DFT results

[PBEsol] LaRhGe (C2/m, No. 12), (010) face, thickness t = 8.8 Å: electron work function = 3.8 eV